Calculated properties

At the r2SCAN level, Al3Mo13 intermetallic [Amm2] shows a volume per atom of 15.5 A^3/atom.
According to r2SCAN, Au7Cu [I4/mmm] has a lowest optical-branch frequency at the BZ center (negative for an imaginary mode) of 50.44 cm⁻¹.
At the vdW-DF2 level, YAu4Ag2 intermetallic [I4/mmm] (under biaxial strain of +1% in the (001) plane) shows a density of states N(E) averaged over approximately E_F ± 0.2 eV of 0.492 states/eV per atom.
At the r2SCAN level, Y3ScO6 (yttrium scandium oxide) [R-3] (under biaxial strain of +2.25% in the (10-10) plane, other dimensions fixed) shows a computed min. direct gap of 4.904 eV.
According to optB88-vdW, KZnBi [P4/nmm] has a volume per atom of 31.8 A^3/atom.
At the MACE-MPA-0 (machine-learned potential) level, Rb6O2ClBr [Cmmm] shows an E_f of -1.39 eV per atom.
At the PET-OMAD-S+D3(BJ) (machine-learned potential) level, coronene (C24H12) (at p = 3 GPa) (remark: without LO-TO splitting) shows a highest Γ-point phonon frequency of 3152 cm⁻¹.
At the HSEsol level, Ba3Sr3Ir3Al2Ga [Cm] (+1.6% uniaxial deformation along [010], cell otherwise fixed) shows a density of states N(E) averaged over approximately E_F ± 0.4 eV of 0.669 states/eV per atom, an E(ε) − E(0) of 1.821 meV atom⁻¹ and a σ (uniaxial, tension positive) of 0.918 GPa.
At the r2SCAN level, TiMo3 intermetallic [R-3m] (under biaxial strain of -3% in the (11-20) plane) shows a density of states N(E) averaged over approximately E_F ± 0.2 eV of 0.790 states/eV per atom, an average electron speed at the Fermi level of 5.307 10⁵ m/s, an E(ε) − E(0) of 32.24 meV atom⁻¹ and a mean in-plane stress σ_∥ (positive = tensile) of -10.66 GPa.
According to rSCAN, RuAg3Co2 [P3m1] (on the lattice of RuNi3Co2) (remark: doubtful) has a total magnetic moment per atom of 0.07 μ_B/atom.
In the lab, Al (Fm-3m) at ambient pressure shows a band gap of 0 eV (a metal, no gap). At the LDA level, body-centered cubic aluminium (at p = 5 GPa) shows a computed energy gap of 0.00 eV.
At the r2SCAN level, Au2ZnSiSe4 [Pmn21] (-3% uniaxial strain along [001]) shows a volume per atom of 24.2 A^3/atom.
According to G0W0+BSE, NaICl2 [P63/mmc] has an electron–hole binding energy of the lowest direct excitonic state of 1.718 eV and a refractive index at λ = 589 nm from the Bethe–Salpeter equation of 1.775.
According to PBEsol, Ba2SnO2S2 [P21/m] has an E_f of -1.91 eV per atom.
According to HSE06, MgZnCo4S8 (magnesium zinc cobalt sulfide) [F-43m] has an a-axis length of 9.661 Å, a ρ of 4.287 g/cc, a nearest-neighbor distance averaged over all atoms of 2.279 Å, a smallest first-neighbour distance of sulfur of 2.256 Å and a maximum first-shell bond length around sulfur of 2.382 Å.
At the r2SCAN+rVV10 level, Cr4NiGaC2 [P-6m2] shows a R at 589 nm of 59.10 %, an optical constant n at 589 nm of 3.340, an extinction coefficient κ (λ = 589 nm) of 3.719, an optical constant n at 193 nm of 1.875 and an extinction coefficient κ (λ = 193 nm) of 2.921.